Simulation summary

| formula | symmetry | case | functional | result | experimental value |
|---|---|---|---|---|---|
| monoclinic VAgAu | C2/m, No. 12 | (2,2) superlattice | PBEsol | density of electronic states g(E) within roughly 0.4 eV on either side of the Fermi level 0.692 states/eV per atom | - |
| fluorite CeO₂ | - | - | MS-PBEl | ΔHf -3.42 eV per atom | formation enthalpy -260.5 kcal/mol (CaF2 type, 298 K) |
| ZrTiSi4 | Amm2 | 1 + 1 superlattice | TASK | density of electronic states g(E) within roughly 0.4 eV on either side of the Fermi level 0.230 states/eV per atom | - |
| hexagonal ordered AlSb₀.₅As₀.₅ | P6̄m2, No. 187 | (3,3) superlattice | PET-OMAD-S (machine-learned potential) | volume per atom 20.5 Å³ per atom | - |
| tetragonal YLuCr₂O₈ | I4̄m2, No. 119 | (1,1) superlattice | PBEsol | density of electronic states g(E) within roughly 0.4 eV on either side of the Fermi level 0.414 states/eV per atom; electron spin polarization in an energy window around EF 92.81 %; largest local magnetic moment (spin contribution) 0.906 Bohr magnetons | - |
| monoclinic Tl₂K₂SeS | P2₁/c, No. 14 | (2,2) superlattice | r2SCAN | orientationally averaged effective hole mass (harmonic average) 1.653 mₑ | - |
| monoclinic YSeF | C2/m, No. 12 | - | HSE06 | theoretical band-gap energy 3.40 eV | - |
| orthorhombic CdSnSe | Cmme, No. 67 | - | r2SCAN-L | density of electronic states g(E) within roughly 0.4 eV on either side of the Fermi level 0.219 states/eV per atom | - |